DFT results

| Compound | Case | Theory | Remark | Solution energy (taking up rock-salt SrO and giving off monoclinic ZrO2) [eV per Sr] | Magnitude of the change on doping in the vacuum-level step [eV] |
|---|---|---|---|---|---|
| unsupported 6-cation-layer ZrO₂ (111) slab cleaved from the monoclinic P21/c phase | 1 Zr replaced by Sr in the middle of the film, with 1 O vacancy, per 49 Å² cell, no adsorbates | r2SCAN on r2SCAN+rVV10 geometries | not checked against measurements | 1.299 | 0.31 |